First-principles data

crystal	space group	system	functional	remark	result
Al₃GaZn₂O₈	Cm, No. 8	+1.5% (001) biaxial strain	PBEsol+D3(BJ)	-	direction-averaged hole mass m_h (harmonic mean) 1.463 m_0
InScN₂	P4/nmm, No. 129	-	r2SCAN	-	direction-averaged hole mass m_h (harmonic mean) 0.517 m_0
Mo₃WTe₈	Pmm2, No. 25	-	rev-vdW-DF2	doubtful	direction-averaged hole mass m_h (harmonic mean) 1.519 m_0
W₄S₅Se₃	P3m1, No. 156	-1% (0001) biaxial strain	GFN1-xTB (tight binding)	-	direction-averaged hole mass m_h (harmonic mean) 1.303 m_0; strain energy per atom 2.541 meV atom⁻¹; average in-plane stress (σ_xx + σ_yy)/2 (tensile > 0) -2.343 GPa
ScGe2SbTe5	P3m1	-	rev-vdW-DF2	-	direction-averaged hole mass m_h (harmonic mean) 0.129 m_0
Au₂Rb₂I₅Cl	Cm, No. 8	-1% (100) biaxial strain	PBEsol	doubtful	direction-averaged hole mass m_h (harmonic mean) 0.209 m_0
ferroelectric LiTaO3	R3c	-1.2% biaxial strain in the (0001) plane	GLLB-SC	doubtful	direction-averaged hole mass m_h (harmonic mean) 2.053 m_0
InBAl₄N₆	Cm, No. 8	-	PBEsol	doubtful	direction-averaged hole mass m_h (harmonic mean) 0.870 m_0
Ge₅SiN₈	I-4, No. 82	-	LAK	doubtful	direction-averaged hole mass m_h (harmonic mean) 1.497 m_0
InAlP2	P-4m2	-	PBEsol	-	direction-averaged hole mass m_h (harmonic mean) 0.246 m_0
Cd₆STe₅	Cm, No. 8	-	WC	-	direction-averaged hole mass m_h (harmonic mean) 0.129 m_0
Mo₂SeS₃	P3m1, No. 156	+0.8% (0001) biaxial strain	rev-vdW-DF2	-	direction-averaged hole mass m_h (harmonic mean) 0.811 m_0; strain energy per atom 1.689 meV atom⁻¹; average in-plane stress (σ_xx + σ_yy)/2 (tensile > 0) 2.004 GPa
BiLiOS	P4/nmm	-	vdW-DF-cx	doubtful	direction-averaged hole mass m_h (harmonic mean) 0.946 m_0
KYHf2O6	Amm2	on the lattice of KLaHf2O6	SCAN	-	direction-averaged hole mass m_h (harmonic mean) 1.571 m_0
NbTaLi₂O₆	R-3, No. 148	pressure: 2 GPa	PBE	-	direction-averaged hole mass m_h (harmonic mean) 1.687 m_0
ZnCdMg₂S₄	Pm, No. 6	-	PBE	-	direction-averaged hole mass m_h (harmonic mean) 0.567 m_0; Hill shear modulus 20.95 GPa; polycrystalline Young's modulus (Hill) 56.03 GPa